homonuclear pair of neutral sulfur atoms in isolation, different orbitals for different spins, lowest state found by scalar-relativistic r2SCAN → difference between the numbers of majority- and minority-spin electrons at 1.5 Å 2, difference between the numbers of majority- and minority-spin electrons at 1.6 Å 2, difference between the numbers of majority- and minority-spin electrons at 1.8 Å 2
isolated Rh⁰–In⁰ atom pair, different orbitals for different spins, lowest state found by scalar-relativistic Hartree-Fock (remark: unlike r2SCAN's) → difference between the numbers of majority- and minority-spin electrons at 0.45 Å 6, difference between the numbers of majority- and minority-spin electrons at 1.3 Å 2, difference between the numbers of majority- and minority-spin electrons at 1.5 Å 2, difference between the numbers of majority- and minority-spin electrons at 1.8 Å 2, difference between the numbers of majority- and minority-spin electrons at 2 Å 2
isolated Mn⁰–Rh⁰ atom pair, different orbitals for different spins, lowest state found by scalar-relativistic r2SCAN → difference between the numbers of majority- and minority-spin electrons at 1.2 Å 2, difference between the numbers of majority- and minority-spin electrons at 1.3 Å 2, difference between the numbers of majority- and minority-spin electrons at 1.4 Å 2, difference between the numbers of majority- and minority-spin electrons at 1.5 Å 4, difference between the numbers of majority- and minority-spin electrons at 1.6 Å 4
isolated C⁰–Pb⁰ atom pair, different orbitals for different spins, lowest state found by scalar-relativistic r2SCAN → difference between the numbers of majority- and minority-spin electrons at 0.2 Å 0.00, difference between the numbers of majority- and minority-spin electrons at 0.25 Å 0.00, difference between the numbers of majority- and minority-spin electrons at 0.3 Å 0.00, difference between the numbers of majority- and minority-spin electrons at 0.35 Å 0.00, difference between the numbers of majority- and minority-spin electrons at 0.4 Å 0.00, difference between the numbers of majority- and minority-spin electrons at 0.45 Å 0.00
isolated In⁰–Tl⁰ atom pair, different orbitals for different spins, lowest state found by scalar-relativistic r2SCAN → difference between the numbers of majority- and minority-spin electrons at 2.6 Å 2
isolated Sb⁰–Tl⁰ atom pair, different orbitals for different spins, lowest state found by scalar-relativistic CCSD(T) (remark: unlike r2SCAN's) → difference between the numbers of majority- and minority-spin electrons at 2.2 Å 0.00
isolated Cu⁰–Lu⁰ atom pair, different orbitals for different spins, lowest state found by scalar-relativistic Hartree-Fock (remark: unlike r2SCAN's) → difference between the numbers of majority- and minority-spin electrons at 2 Å 2
isolated Ni⁰–Zr⁰ atom pair, different orbitals for different spins, lowest state found by scalar-relativistic Hartree-Fock (remark: unlike r2SCAN's) → difference between the numbers of majority- and minority-spin electrons at 0.5 Å 2, difference between the numbers of majority- and minority-spin electrons at 1.3 Å 0.00, difference between the numbers of majority- and minority-spin electrons at 1.8 Å 0.00
an isolated pair of neutral N and Pt atoms, lowest electronic state found, spin-unrestricted by scalar-relativistic r2SCAN → difference between the numbers of majority- and minority-spin electrons at 1.1 Å 1, difference between the numbers of majority- and minority-spin electrons at 1.2 Å 1, difference between the numbers of majority- and minority-spin electrons at 1.3 Å 1, difference between the numbers of majority- and minority-spin electrons at 1.4 Å 1, difference between the numbers of majority- and minority-spin electrons at 1.5 Å 1
isolated Ru⁰–Pd⁰ atom pair, different orbitals for different spins, lowest state found by scalar-relativistic Hartree-Fock (remark: unlike r2SCAN's) → difference between the numbers of majority- and minority-spin electrons at 0.45 Å 4, difference between the numbers of majority- and minority-spin electrons at 0.6 Å 4, difference between the numbers of majority- and minority-spin electrons at 0.7 Å 4, difference between the numbers of majority- and minority-spin electrons at 0.8 Å 4, difference between the numbers of majority- and minority-spin electrons at 1 Å 4
an isolated pair of neutral Sc and Hg atoms, lowest electronic state found, spin-unrestricted by scalar-relativistic r2SCAN (remark: spin-contaminated, so the true ground state's may differ) → difference between the numbers of majority- and minority-spin electrons at 2.8 Å 1
an isolated pair of neutral Ne and W atoms, lowest electronic state found, spin-unrestricted by scalar-relativistic ωB97M-V (remark: unlike r2SCAN's) → difference between the numbers of majority- and minority-spin electrons at 2 Å 4, difference between the numbers of majority- and minority-spin electrons at 2.2 Å 4, difference between the numbers of majority- and minority-spin electrons at 2.4 Å 4
isolated La⁰–Hg⁰ atom pair, different orbitals for different spins, lowest state found by scalar-relativistic ωB97M-V (remark: unlike r2SCAN's) → difference between the numbers of majority- and minority-spin electrons at 0.8 Å 5, difference between the numbers of majority- and minority-spin electrons at 1 Å 3
isolated Li⁰–Mo⁰ atom pair, different orbitals for different spins, lowest state found by scalar-relativistic ωB97M-V (remark: unlike r2SCAN's) → difference between the numbers of majority- and minority-spin electrons at 0.5 Å 1, difference between the numbers of majority- and minority-spin electrons at 1.1 Å 1, difference between the numbers of majority- and minority-spin electrons at 1.2 Å 1, difference between the numbers of majority- and minority-spin electrons at 1.3 Å 1, difference between the numbers of majority- and minority-spin electrons at 1.4 Å 1, difference between the numbers of majority- and minority-spin electrons at 1.5 Å 3
isolated S⁰–Tl⁰ atom pair, different orbitals for different spins, lowest state found by scalar-relativistic r2SCAN → difference between the numbers of majority- and minority-spin electrons at 2.2 Å 1
an isolated pair of neutral Be and Rb atoms, lowest electronic state found, spin-unrestricted by scalar-relativistic ωB97M-V (remark: unlike r2SCAN's) → difference between the numbers of majority- and minority-spin electrons at 1.6 Å 1, difference between the numbers of majority- and minority-spin electrons at 1.8 Å 1